{"compound": "reaction Al(C2H5)(Cp)* → Al(C2H5)* + (Cp)* on Al/Rh-terminated RhAl(110)", "method": "r2SCAN+rVV10//rev-vdW-DF2", "remark": "this method puts whole depositions too far uphill", "ΔE_rxn (species adsorbed separately) [eV]": 0.12}
{"compound": "Pt(111), with a quarter layer of O in fcc hollows (2×2)", "system": "reaction Ru(dmbd)(CO)3 → Ru(dmbd)(CO)2* + CO* (dissociative adsorption; dmbd = 2,3-dimethylbutadiene), 1.07 nm² cell", "method": "rev-vdW-DF2//r2SCAN+rVV10", "remark": "not checked against measurements; its electronic state is in doubt", "reaction energy for the lowest-energy site found, from separated reactants to product [eV]": -2.57}